SrCd2Sb2 (space group P-3m1); r2SCAN; lowest q = 0 optical phonon frequency ν_opt (minus sign if imaginary) 44.76 cm⁻¹
BeGa2O4 (space group P2_1/m), +3.6% biaxial strain in the (001) plane; PBE; lowest q = 0 optical phonon frequency ν_opt (minus sign if imaginary) 79.88 cm⁻¹
WZ InAs, +3% biaxial strain in the (0001) plane; PET-OMAD-S (machine-learned potential); lowest q = 0 optical phonon frequency ν_opt (minus sign if imaginary) 42.29 cm⁻¹
TiTaC2 (space group Pmmn), +1.6% uniaxial strain along [100]; MACE-MPA-0 (machine-learned potential); lowest q = 0 optical phonon frequency ν_opt (minus sign if imaginary) 116.9 cm⁻¹
SiGe (space group R-3m); GFN1-xTB (tight binding); lowest q = 0 optical phonon frequency ν_opt (minus sign if imaginary) 69.32 cm⁻¹
CaMgFeH6 (space group F-43m); SevenNet-0 (machine-learned potential); lowest q = 0 optical phonon frequency ν_opt (minus sign if imaginary) -344.9 cm⁻¹
Pd3Ni3GeSi2 (space group P-6); PET-OMat-S (machine-learned potential); lowest q = 0 optical phonon frequency ν_opt (minus sign if imaginary) 104.5 cm⁻¹
InGa2BAs4 (space group P3m1); PET-OMat-S (machine-learned potential); lowest q = 0 optical phonon frequency ν_opt (minus sign if imaginary) 41.95 cm⁻¹